Computed values

## clean (100) surface of TiN, reaction C2H5S* → C2H5* + S* at a full inhibitor layer of diethyl sulfide (bound by Et2S → C2H5S* + C2H5*; 2.2 per nm²), 1.78 nm² cell
transition-state theory on optB88-vdW//r2SCAN+rVV10 results
remark: r2SCAN+rVV10 missed its lab check on layers' densities and losses; the products may lie far above their lowest places; the reference surface relaxed to a lower form; with estimated vibrations
log10 of the reverse rate constant in s⁻¹ (250 °C): 4.0